Computed values

Calculations on amorphous Be₂La₂O₅ on a GaN substrate with r2SCAN with hybrid band edges (remark: a learned potential made the glass) yield a hole barrier of 0.887 eV.
With r2SCAN+rVV10, we obtain for orthorhombic Ir₂Si(100) covered by hexagonal Sc₅Ge₃(101̄0) a work of separation of 4.92 J/m², a shortest distance across of 2.50 Å and a contact potential of -1.55 eV.